Simulation summary

We ran r²SCAN on intermetallic Zr$_{4}$Re$_{3}$ (P6/mmm) and found that its ΔE$_{f}$ is -0.29 eV/atom. When TaGe (P213) is calculated with r²SCAN, the ΔE$_{f}$ is -0.32 eV/atom. When zinc diphosphide (ZnP$_{2}$) (P4$_{1}$2$_{1}$2) is calculated with r²SCAN, the ΔE$_{f}$ is -0.33 eV/atom. When ZnP2 (P41212) is measured, the formation enthalpy is -101.7 kJ/mol (tetragonal, 298 K). When YRh4Ge6 (I-42m) is calculated with LDA, the ΔE$_{f}$ is -0.64 eV/atom. We ran r²SCAN on MgP2 (P41212) and found that its ΔE$_{f}$ is -0.48 eV/atom. When thallium calcium bromide (TlCaBr$_{3}$) (Pnma) is calculated with r2SCAN+rVV10, the ΔE$_{f}$ is -1.78 eV/atom. We ran r²SCAN on Zr$_{3}$N$_{2}$ (zirconium nitride) (R$\bar{3}$c) and found that its ΔE$_{f}$ is -1.58 eV/atom. When Ba$_{3}$W$_{2}$O$_{9}$ (barium tungsten oxide) (R$\bar{3}$c) is calculated with HSE06, the ΔE$_{f}$ is -2.70 eV/atom. We ran HSEsol on Rb$_{16}$K$_{7}$Rh$_{8}$SnCl$_{48}$ (Cm) and found that its ΔE$_{f}$ is -1.62 eV/atom. We ran r2SCAN+rVV10 on CaY$_{2}$Te$_{3}$ (calcium yttrium telluride) (P$\bar{3}$m1) and found that its ΔE$_{f}$ is -1.68 eV/atom. When NiAs-type nickel monotelluride is calculated with r2SCAN+rVV10, the ΔE$_{f}$ is -0.17 eV/atom. In the lab, NiTe (P63/mmc) shows a formation enthalpy of -35.6 kJ/mol (hexagonal, 298 K). We ran r2SCAN+U on SrBiFeTiO6 (P21) and found that its ΔE$_{f}$ is -2.47 eV/atom.